{"compound": "K3NpCl6", "space_group": "P21/c, No. 14", "method": "r2SCAN+U", "E_f [eV/atom]": -2.3}
{"compound": "KPbF3", "space_group": "P213, No. 198", "method": "r2SCAN meta-GGA", "E_f [eV/atom]": -2.7}
{"compound": "BaZrSe2S", "space_group": "P4/mmm, No. 123", "method": "r2SCAN+rVV10", "E_f [eV/atom]": -2.0}
{"compound": "Hf6PtBi", "space_group": "Pm-3, No. 200", "method": "r2SCAN meta-GGA", "E_f [eV/atom]": -0.3}
{"compound": "Cr2CoNi3", "space_group": "P2/c", "method": "r2SCAN meta-GGA", "E_f [eV/atom]": 0.1}
{"compound": "In(NH3)(NH2)F2", "space_group": "P21/c, No. 14", "method": "r2SCAN+rVV10", "E_f [eV/atom]": -1.1}
{"compound": "Sc2RuAg3", "space_group": "P4/mmm", "method": "r2SCAN meta-GGA", "E_f [eV/atom]": -0.4}
{"compound": "MoNi15Zn4", "space_group": "P4/mmm, No. 123", "method": "r2SCAN meta-GGA", "E_f [eV/atom]": -0.1}
{"compound": "Ba3YPd2O9", "space_group": "P63/mmc, No. 194", "method": "r2SCAN meta-GGA", "E_f [eV/atom]": -2.2}
{"compound": "YGa6Al5", "space_group": "Cmmm, No. 65", "method": "r2SCAN meta-GGA", "E_f [eV/atom]": -0.1}
{"compound": "ZrNi5Si", "space_group": "P4/mmm, No. 123", "method": "r2SCAN meta-GGA", "E_f [eV/atom]": -0.4}
{"compound": "BaCaGa", "space_group": "C2/m, No. 12", "method": "r2SCAN meta-GGA", "E_f [eV/atom]": -0.3}
{"compound": "SrCoZnGe2", "space_group": "I-4m2", "method": "r2SCAN meta-GGA", "E_f [eV/atom]": -0.4}
{"compound": "Tl3Cd2SbO6", "space_group": "C2/m, No. 12", "method": "r2SCAN meta-GGA", "E_f [eV/atom]": -1.2}
{"compound": "B2 NaCl", "space_group": "Pm-3m", "method": "r2SCAN meta-GGA", "E_f [eV/atom]": -1.9, "measured": "NaCl (phase not stated): formation enthalpy = -411 kJ/mol (standard enthalpy)"}
{"compound": "V2NiRh3", "space_group": "Cmmm, No. 65", "method": "r2SCAN meta-GGA", "E_f [eV/atom]": -0.4}
{"compound": "La4Ga2Sn5", "space_group": "P2/m, No. 10", "method": "r2SCAN meta-GGA", "E_f [eV/atom]": -0.8}
{"compound": "SrAu4Zn", "space_group": "C2/m", "method": "r2SCAN meta-GGA", "E_f [eV/atom]": -0.5}
{"compound": "Ti5TaOs4", "space_group": "P4/mmm, No. 123", "method": "r2SCAN meta-GGA", "E_f [eV/atom]": -0.6}
{"compound": "Fe8O9", "space_group": "P-1, No. 2", "method": "r2SCAN+U", "E_f [eV/atom]": -1.5}
{"compound": "Mn2CoGaN", "space_group": "C2/m, No. 12", "method": "r2SCAN meta-GGA", "E_f [eV/atom]": -0.3}
{"compound": "Y3GaAl3", "space_group": "Imm2", "method": "r2SCAN meta-GGA", "E_f [eV/atom]": -0.6}
{"compound": "ZrWIr6", "space_group": "P-6m2, No. 187", "method": "r2SCAN meta-GGA", "E_f [eV/atom]": -0.6}
{"compound": "Ag2CuF4", "space_group": "Cmmm", "method": "r2SCAN meta-GGA", "E_f [eV/atom]": -1.4}
{"compound": "scandium monotelluride", "space_group": "Fm-3m, No. 225", "method": "r2SCAN+rVV10", "E_f [eV/atom]": -1.3}
{"compound": "BaCaGeS4", "space_group": "P21/m, No. 11", "method": "r2SCAN+rVV10", "E_f [eV/atom]": -1.7}
{"compound": "TbMoO4Br", "space_group": "P-1, No. 2", "method": "r2SCAN meta-GGA", "E_f [eV/atom]": -2.7}
{"compound": "NaAg2AuCl8", "space_group": "P2/m, No. 10", "method": "r2SCAN+rVV10", "E_f [eV/atom]": -0.8}
{"compound": "Mo12PtSi3", "space_group": "Pmmm", "method": "r2SCAN meta-GGA", "E_f [eV/atom]": -0.3}
{"compound": "C24H30O18P6Tb2", "space_group": "P-1, No. 2", "method": "r2SCAN+rVV10", "E_f [eV/atom]": -0.9}
{"compound": "Co3Sn5Sb", "space_group": "P2/m, No. 10", "method": "r2SCAN meta-GGA", "E_f [eV/atom]": 0.1}
{"compound": "LiLaGeO4", "space_group": "Pbcn, No. 60", "method": "r2SCAN meta-GGA", "E_f [eV/atom]": -2.7}